Computed values

Task: estimate the DFT-LDA result for ordered Ba₀.₇₅Ca₀.₂₅O in Pm3̄m (remark: doubtful: it includes the strain energy of another functional's geometry).
Answer: ΔH_mix relative to BaO (Fm3̄m) and CaO (Fm3̄m) 137.4 meV atom⁻¹